DFT results

Crystal  System  Method  Remark  Shortest bond from adsorbate B to surface Ta [Å]
B₂H₆ on the bare Ta-terminated θ-TaN(0001) surface  coverage 1.12 per nm², reacted: split into BH (on Ta), 3 × H (on Ta) and BH2 (on Ta), 5 B-H bonds opened  vdW-DF2  the surface is metastable, as it has a lower form  2.18